- AgCu4NiSn2 (space group R3m), pressure: 8 GPa: DFT (PBEsol) calculated band gap 0.00 eV
- GaAl5PAs5 (space group Cm), using the InAl5PAs5 cell parameters: r2SCAN+D4 (remark: doubtful) mean electron effective mass 0.33 m_e
- Eu3Pd4As4 (space group Pmmm): PBE+U volume 21.8 Å³/atom
- Au3Se2 (space group P-421m): r2SCAN meta-GGA density 11.05 g/cm³, mean distance to the nearest neighbour 2.591 Å, lattice constant a 6.824 Å, lattice constant c 4.832 Å, mean distance from the Au site to its first shell of neighbours 2.782 Å
- CdZn4S5 (space group R3m): PW91 volume 21.1 Å³/atom
- AlB4N3P2 (space group Cm): DFT (PBEsol) volume 8.7 Å³/atom
- ZrGeO4 (zirconium germanate) (space group Cmmm), +3% strain applied along the [100] axis: GW (G0W0 from PBE) calculated smallest direct gap 2.909 eV
- ordered CsBa1.5Sr1.5 (space group R3m), -1% strain applied along the [0001] axis: PBE+D4 density of states within about 0.2 eV of the Fermi level 1.651 states/eV per atom
- ordered W0.5Mo0.5Se2, sheet, uniaxial strain of +1.5% in the sheet plane, transverse to the shortest primitive vector: DFT (PBEsol) (remark: without LO-TO splitting) highest zone-center phonon frequency 341 cm-1
- ScFe3Co8Ga4 (space group R-3m): DFT (PBE) formation energy -0.27 eV/atom
- TiTa2V5C4 (space group P3m1), -4.5% biaxial strain parallel to (0001), zero out-of-plane strain: MACE-MPA-0 (machine-learned potential) energy relative to the unstrained cell 90.04 meV/atom, mean in-plane stress, positive in tension -29.98 GPa
- CaHfMoO6 (space group F-43m): DFT (PBE) (remark: without LO-TO splitting) highest zone-center phonon frequency 921 cm-1
- W2VGe2Si4 (space group C2/m): PET-OMAD-S (machine-learned potential) (remark: without LO-TO splitting) highest zone-center phonon frequency 390 cm-1
- Ge3C (space group P3m1), pressure: 12 GPa: MACE-MPA-0 (machine-learned potential) volume 15.4 Å³/atom
- LaLuAl2O6 (space group P4/mmm): SevenNet-l3i5 (machine-learned potential) elastic constant C44 127.7 GPa, Poisson's ratio (Hill average) 0.265, longitudinal speed of sound in a polycrystal 6.899 km/s, transverse speed of sound in a polycrystal 3.903 km/s, elastic Debye temperature 589.8 K
- Ti2S3O (space group Amm2), +1.6% strain applied along the [010] axis: DFT (PBEsol) lattice constant a 3.231 Å, lattice constant b 8.378 Å, lattice constant c 7.255 Å, density 3.516 g/cm³, mean distance to the nearest neighbour 2.166 Å, shortest distance from O to its first shell of neighbours 1.925 Å